Computed values

* adsorbed Co monomer on a pseudomorphic Rh double layer on Ir(111): DFT (PBEsol) (remark: the added element's arrangement is assumed) nearest-neighbor Rh distance at the lowest-energy site 2.32 Å, adatom z coordinate at its ground-state site, with the clean surface's topmost atom at z = 0 1.63 Å, q_Bader at the most stable adsorption site 0.31 e, Hirshfeld spin moment (absolute value) of the adsorbed atom at its global-minimum adsorption site 2.19 μ_B, hcp-hollow energy minus fcc-hollow energy -0.140 eV